First-principles data

Compound; Space group; Case; Functional; Remark; Result
Ge3Si2C; Imm2; Bi substituting for Ge (next to 2 C), 6.67% Bi; r²SCAN; -; density of electronic states g(E) within roughly 0.4 eV on either side of the Fermi level 0.106 states/eV per atom
titanium(III) nitride (TiN); -; Ti-site Nb, 12.5% Nb; LDA; -; density of electronic states g(E) within roughly 0.4 eV on either side of the Fermi level 0.410 states/eV per atom
NbW3S8; Pmm2; neutral W vacancy (site 2 of 3), 24-atom cell; r2SCAN+D3(BJ); -; density of electronic states g(E) within roughly 0.4 eV on either side of the Fermi level 0.510 states/eV per atom
breithauptite (nickel monoantimonide); -; (11-20)-oriented surface, 5.9 Å film; PBE; -; density of electronic states g(E) within roughly 0.4 eV on either side of the Fermi level 0.737 states/eV per atom
ordered Sn1.5Ge0.5C; #186; -; r²SCAN; -; density of electronic states g(E) within roughly 0.4 eV on either side of the Fermi level 0.193 states/eV per atom
NbSiC2; P3m1; Y substituting for Nb (site 3 of 3), 1 in 9; PBEsol; -; density of electronic states g(E) within roughly 0.4 eV on either side of the Fermi level 0.349 states/eV per atom
AgAl4 intermetallic; #187; -; revPBE; -; density of electronic states g(E) within roughly 0.4 eV on either side of the Fermi level 0.365 states/eV per atom
Zr2Ta3; R-3m; neutral Ta vacancy (14-fold site), 35-atom cell; PBEsol; -; density of electronic states g(E) within roughly 0.4 eV on either side of the Fermi level 1.283 states/eV per atom
CdI2-type nickel ditelluride; -; -; PBE; -; density of electronic states g(E) within roughly 0.4 eV on either side of the Fermi level 0.543 states/eV per atom
ordered Cd0.5Zn0.5O; #123; neutral missing O atom (next to 4 Cd and 2 Zn), 32-atom cell; PBEsol; doubtful: the average over energy may be far from the value at the Fermi level itself, and can even change the other way; density of electronic states g(E) within roughly 0.4 eV on either side of the Fermi level 0.030 states/eV per atom
lithium manganese iron oxide (Li2MnFeO4); #25; -; r2SCAN+rVV10; -; "density of electronic states g(E) within roughly 0.4 eV on either side of the Fermi level 0.504 states/eV per atom; spin polarisation of the electronic states near the Fermi level 14.11 %; highest spin magnetic moment among all atomic sites 3.301 μ_B"
Ta2Si; I4/mcm; As substituting for Si, 25% As; WC; -; density of electronic states g(E) within roughly 0.4 eV on either side of the Fermi level 0.627 states/eV per atom
Pt; Fm-3m; -; AM05; -; density of electronic states g(E) within roughly 0.4 eV on either side of the Fermi level 1.552 states/eV per atom
Al1 As1 Ga1 N1; #156; neutral missing Ga atom (4-fold site), 32-atom cell; LAK; -; density of electronic states g(E) within roughly 0.4 eV on either side of the Fermi level 0.125 states/eV per atom
cobalt nickel silicide (CoNi2Si6); #71; -; r2SCAN+SOC; -; density of electronic states g(E) within roughly 0.4 eV on either side of the Fermi level 0.137 states/eV per atom
Li3Ag3Sn2 intermetallic; #25; Sn-site Sb (site 1 of 2), 1 in 8; PBE; -; density of electronic states g(E) within roughly 0.4 eV on either side of the Fermi level 0.266 states/eV per atom